DFT results

DD-PBE0 gives F_O in amorphous In-Ga-Zn-O (In:Ga:Zn = 2:3:1) (O site, d(Ga–O) = 1.87, 1.93 Å and d(In–O) = 2.18 Å in the defect-free cell) (remark: a learned potential made the glass; not checked against measurements; one site in one model) a transition level below conduction band (+1/-1) of -0.80 eV.

HSE06 (relaxed in HSE06) gives an O vacancy holding one H in amorphous In-Sn oxide (In:Sn = 1:1) (mean over sites) (remark: a learned potential made the glass; not checked against measurements; the RPA puts such levels lower in energy; some of its traps are shallow in r2SCAN, and may ionise in a larger cell; leaves out sites that trap nothing; at some sites another trap is over 1 eV lower) a transition level below conduction band (+1/-1) of -0.80 eV.

HISS predicts that O_i defect in amorphous In-Zn oxide, cation ratio In:Zn = 2:1 (at a site where it rests at charge 0 as a peroxide ion, with O bonded to In at 2.16 Å, In at 2.36 Å, In at 2.43 Å, In at 2.57 Å, and O bonded to In at 2.20 Å, In at 2.31 Å) (remark: a learned potential made the glass; not checked against measurements, and a related check on crystals missed; one site in one model; includes a lasting rearrangement of the glass) has a transition level below conduction band (0/-2) of 0.99 eV and a transition level above valence band (0/-2) of 1.78 eV.

HSE gives interstitial H in amorphous In-Ge oxide (In:Ge = 5:1) (155-atom sample no. 2) (remark: a learned potential made the glass; not checked against measurements; the RPA puts such levels lower in energy; corrected for the glass's own relaxation) a transition level below conduction band (+1/-1, between each charge's most stable site, counting only the hydride at -1) of -1.52 eV and a transition level below conduction band (+1/-1, between each charge's most stable site) of -0.96 eV.

DD-RSH-CAM gives a Cl-on-Se substitution (ClSe) in ordered GeSe0.75S0.25 in P-1 (ordered alloy, Wyckoff position 2i, coordinated by 3 Ge at an average distance of 2.56 Å) (remark: this method missed its lab check) a transition level below conduction band (+1/-1) of 0.13 eV.

DD-PBE0 gives substitutional N on the O site in amorphous Ga-Zn-O (Ga:Zn = 1:2) (O site, first shell in the undefected cell: 2 Ga at 1.89, 1.95 Å + 2 Zn at 2.09, 2.15 Å) (remark: a learned potential made the glass; not checked against measurements, and a related check on crystals missed; a single hole may be bound too weakly; one site in one model; may include the glass's own relaxation) a transition level below conduction band (+1/0) of 1.17 eV, a transition level below conduction band (0/-1) of 1.70 eV, a transition level above valence band (+1/0) of 2.84 eV and a transition level above valence band (0/-1) of 2.30 eV.

r2SCAN with HSE06 band edges gives Ni at an interstitial site (Ni_{i}) in alpha-AlF3 (remark: a lower state may be missing; less sure for a partly filled d or f shell; the host's gap may be too narrow) a transition level below conduction band (0/-1) of 1.60 eV and a transition level below conduction band (-1/-2) of 0.92 eV.

HSE predicts that interstitial H in amorphous In-Sn-Zn oxide (In:Sn:Zn = 4:1:1) (150-atom sample no. 4) (remark: a learned potential made the glass; not checked against measurements; the RPA puts such levels lower in energy) has a transition level below conduction band (+1/-1, between each charge's most stable site, counting only the hydride at -1) of -1.37 eV.